Calculated properties

Crystal	Symmetry	Theory	Volume per atom [Å³/atom]
BiTaS4	C2/m, #12	r2SCAN+D3(BJ)	23.5